Calculated properties

Crystal & Space group & Case & Method & Calculated energy gap between occupied and unoccupied states [eV] \\
\hline
In$_{5}$As$_{3}$S$_{3}$ & Pm & cadmium replacing indium ($\mathrm{Cd_{In}}$) (next to 4 As), substituted fraction x = 1/15 & HSE & 0.000 \\
stannite ZnCu$_{2}$GeS$_{4}$ & - & iron atom occupying a copper lattice site, on 1 of 10 sublattice sites & GGA-PBEsol & 0.000 \\